Calculated properties

Cr$_2$Tl in I4/mmm, no. 139 by PET-OMat-S (machine-learned potential) => frequency of the lowest Γ-point optical mode (negative values denote imaginary frequencies) 95.23 1/cm
α-VIr in Cmmm, -2.4% uniaxial strain along [010] by DFT-HSE06 => frequency of the lowest Γ-point optical mode (negative values denote imaginary frequencies) 134.6 1/cm
CaInVF6 in P312, -2.25% uniaxial strain along [0001] by HSEsol => frequency of the lowest Γ-point optical mode (negative values denote imaginary frequencies) 54.89 1/cm
Sc3Co in P63/mmc, on the lattice of Sc3Sn by DFT-PBEsol (remark: doubtful: the cells may be in different spin or electronic states, so their differences needn't come from the stated change) => frequency of the lowest Γ-point optical mode (negative values denote imaginary frequencies) -129.6 1/cm